Q: What does optB88-vdW//rev-vdW-DF2 give for the splitting of adsorbed H2 into 2 hydrogen adatoms on the (0001) surface of ruthenium precovered with 1.3 ethylcyclopentadienyl ligands per square nanometer (supercell area of 1.59 nm²) (remark: not checked against measurements; an adsorbed state may be short-lived)?
A: The ΔrE for separately adsorbed species is -0.60 eV.

Task: estimate the r2SCAN+rVV10//rev-vdW-DF2 result for BHOC(CH3)(CHC(CH3)(O))* → BOC(CH3)(CHC(CH3)(O))* + H* on Mo(321) (remark: not checked against measurements).
Answer: ΔrE for separately adsorbed species -0.24 eV